Simulation summary

1. non-crystalline Si₃N₄ with 4.3 surface NH₂ and 4.3 surface NH per square nanometer, reaction [C5H7O2]* + HfCp(OMe)3 → OMe* + [C5H7O2]Hf(C5H5)(OMe)2 (HfCp(OMe)3 = (cyclopentadienyl)trimethoxohafnium) at a full inhibitor layer of acetylacetone (enol) (bound by Hacac + NH2* → C5H7O2* + NH3; 3.4 per nm²), cell footprint 1.16 nm², gas pressure set to 10 Pa: transition-state theory on optB88-vdW//r²SCAN+rVV10 (remark: not checked against measurements; from a constrained structure, not a true saddle; its edge-sharing tetrahedra may be unusually reactive; one patch of a glass that a learned potential made; the final products' energy is unknown; the slab has a lower form; with estimated vibrations) log10 of the net rate per site in s⁻¹, ignoring competing reactions (150 °C) -45.9, log10 of the net rate per site in s⁻¹, ignoring competing reactions (250 °C) -38.2, log10 of the net rate per site in s⁻¹, ignoring competing reactions (350 °C) -32.9
2. OH-terminated amorphous SiO₂ (4.1 OH nm⁻²), reaction O-[C3H9Si]* + SiH(NMe2)3 → O-SiH(NMe2)2* + [C3H9Si]NMe2 (SiH(NMe2)3 = tris(dimethylamino)silane) at a full inhibitor layer of (dimethylamino)trimethylsilane (bound by SiMe3(NMe2) + H* → SiC3H9* + C2H7N; 2.8 per nm²), cell footprint 1.45 nm², gas pressure set to 10 Pa: transition-state theory on r²SCAN+rVV10 (remark: not checked against measurements; one patch of a glass that a learned potential made; the slab has a lower form; with estimated vibrations) log10 of the net rate per site in s⁻¹, ignoring competing reactions (150 °C) -30.2, log10 of the net rate per site in s⁻¹, ignoring competing reactions (250 °C) -25.1, log10 of the net rate per site in s⁻¹, ignoring competing reactions (350 °C) -21.6
3. clean tungsten (110) surface, reaction Hf(OtBu)4 → Hf(OtBu)3* + OtBu* (Hf(OtBu)4 = tetrakis(tert-butoxo)hafnium) at a full inhibitor layer of butanethiol (bound by BuSH → C4H9* + S* + ½ H2; 2.7 per nm²), less one molecule per cell,, cell footprint 1.48 nm², gas pressure set to 10 Pa: transition-state theory on rev-vdW-DF2//r²SCAN+rVV10 (remark: not checked against measurements; from a constrained structure, not a true saddle; the inhibitors move aside, over an unknown barrier; the product can fall back, so it assumes a further step that takes 1 s; with estimated vibrations) log10 of the net rate per site in s⁻¹, ignoring competing reactions (150 °C) -19.7, log10 of the net rate per site in s⁻¹, ignoring competing reactions (250 °C) -20.1, log10 of the net rate per site in s⁻¹, ignoring competing reactions (350 °C) -20.4
4. OH-terminated amorphous HfO₂ (6.7 OH nm⁻²), reaction O-[C6H11]* + Ru(EtCp)2 → O-Ru(EtCp)* + [C6H11]EtCp (Ru(EtCp)2 = bis(ethylcyclopentadienyl)ruthenium) at a full inhibitor layer of 3-hexyne (bound by hexyne + H* → C6H11*; 2.5 per nm²), cell footprint 1.19 nm², gas pressure set to 10 Pa: transition-state theory on r²SCAN+rVV10 (remark: not checked against measurements; an unconfirmed saddle; one patch of a glass that a learned potential made; the separated products may be too high; with estimated vibrations) log10 of the net rate per site in s⁻¹, ignoring competing reactions (150 °C) -36.4, log10 of the net rate per site in s⁻¹, ignoring competing reactions (250 °C) -29.8, log10 of the net rate per site in s⁻¹, ignoring competing reactions (350 °C) -25.3
5. clean ruthenium (0001) surface, reaction Ru(tmm)(CO)3 → C7H5O3Ru* + H* (by C-H scission; Ru(tmm)(CO)3 = tricarbonyl(trimethylenemethane)ruthenium) at a full inhibitor layer of benzaldehyde (bound by benzaldehyde → C7H5O* + ½ H2; 2.5 per nm²), less one molecule per cell,, cell footprint 1.57 nm², gas pressure set to 10 Pa: transition-state theory on r²SCAN+rVV10 (remark: not checked against measurements; assumes that the H is carried off; with estimated vibrations) log10 of the net rate per site in s⁻¹, ignoring competing reactions (150 °C) 3.4, log10 of the net rate per site in s⁻¹, ignoring competing reactions (250 °C) 2.5, log10 of the net rate per site in s⁻¹, ignoring competing reactions (350 °C) 2.0
6. clean copper (111) surface, reaction Hf(OtBu)4 → C16H35HfO4* + H* (by C-H scission; Hf(OtBu)4 = tetrakis(tert-butoxo)hafnium) at a full inhibitor layer of ethanol (bound by EtOH → C2H5O* + ½ H2; 4.7 per nm²), less one molecule per cell,, cell footprint 1.48 nm², gas pressure set to 10 Pa: transition-state theory on r²SCAN+rVV10 (remark: not checked against measurements; assumes that the H is carried off; the inhibitors move aside, over an unknown barrier; with estimated vibrations) log10 of the net rate per site in s⁻¹, ignoring competing reactions (150 °C) -11.4, log10 of the net rate per site in s⁻¹, ignoring competing reactions (250 °C) -10.3, log10 of the net rate per site in s⁻¹, ignoring competing reactions (350 °C) -9.5
7. OH-terminated amorphous Al₂O₃ (7.2 OH nm⁻²), reaction O-H* + MoCl5 → O-MoCl4* + HCl at a full inhibitor layer of benzenethiol (bound by PhSH + OH* → C6H5S* + H2O; 2.7 per nm²), less one molecule per cell,, cell footprint 1.11 nm², gas pressure set to 10 Pa: transition-state theory on r²SCAN+rVV10 (remark: not checked against measurements; one patch of a glass that a learned potential made; the slab has a lower form; with estimated vibrations) log10 of the net rate per site in s⁻¹, ignoring competing reactions (250 °C) -0.5, log10 of the net rate per site in s⁻¹, ignoring competing reactions (400 °C) -0.6, log10 of the net rate per site in s⁻¹, ignoring competing reactions (550 °C) -0.9